Calculated properties

| Formula | Space group | System | Functional | Remark | Work function φ [eV] | observed |
|---|---|---|---|---|---|---|
| TaW | Pm-3m | (110) surface, 9.2 Å film | LDA | - | 4.98 | - |
| WSi2 | - | (110) slab, about 11 Å thick, with Nb for the outermost W | PBEsol | - | 3.76 | - |
| WIrO4 | Cmmm | (010) surface, 10.0 Å film | r2SCAN | - | 4.62 | - |
| lacunar spinel Ta4GaSe8 | - | (001) surface, 10.3 Å film | r2SCAN | - | 4.56 | - |
| NiCoGeSi | P21 | (100) surface, 9.0 Å film | LDA | - | 4.75 | - |
| omega-phase Ti | - | (11-20) surface, 6.8 Å film | PBE | - | 4.38 | Ti (P63/mmc): work function 4.33 eV (clean surface in vacuum) |
| MnCaSi | P4/nmm | (100) surface, 7.9 Å film | LDA | - | 3.35 | - |
| LiSbSe2 | - | Bi substituting for Se (6-fold site) in a sheet, 1 in 16 | PBE | doubtful | 4.44 | - |
| GeSe | - | neutral Ge monovacancy in a sheet, 36-atom cell | PBEsol | - | 4.72 | - |
| MoP | P-6m2 | (11-20) surface, 9.6 Å film | PBEsol | - | 4.60 | - |
| RhLaSi3 | I4mm | (100) surface, 8.6 Å film | PBEsol | - | 4.03 | - |
| L12 InLa3 | - | (111) surface, 8.8 Å film | PBE | - | 3.06 | - |